{"formula": "BeLiKF4", "sg": "I-4", "xc": "r2SCAN+rVV10", "E_f [eV atom⁻¹]": -3.32}
{"formula": "CaSr2Ba", "sg": "P4/mmm", "xc": "DFT-r2SCAN", "E_f [eV atom⁻¹]": 0.03}
{"formula": "AcTlTe2", "sg": "R3m", "xc": "r2SCAN+rVV10", "E_f [eV atom⁻¹]": -1.29}
{"formula": "Ni4KAs2", "sg": "R-3m", "xc": "DFT-r2SCAN", "E_f [eV atom⁻¹]": -0.31}
{"formula": "CdSb2Po2Br4", "sg": "P3m1", "xc": "HSE06+D3", "E_f [eV atom⁻¹]": -0.51}
{"formula": "Bi2ClF", "sg": "C2/m", "xc": "optB86b-vdW", "E_f [eV atom⁻¹]": -1.16}
{"formula": "GeBrCl", "sg": "Pnma", "xc": "r2SCAN+rVV10", "E_f [eV atom⁻¹]": -0.74}
{"formula": "Na3LuF6", "sg": "Cm", "xc": "r2SCAN+rVV10", "E_f [eV atom⁻¹]": -3.51}
{"formula": "La3PSe3", "sg": "Pm-3m", "xc": "r2SCAN+rVV10", "E_f [eV atom⁻¹]": -2.06}
{"formula": "Li2NaAs", "sg": "P63/mmc", "xc": "DFT-r2SCAN", "E_f [eV atom⁻¹]": -0.64}
{"formula": "IrLaAs", "sg": "I41md", "xc": "DFT-r2SCAN", "E_f [eV atom⁻¹]": -1.17}
{"formula": "BaIO6N", "sg": "Pmn21", "xc": "r2SCAN+rVV10", "E_f [eV atom⁻¹]": -1.14}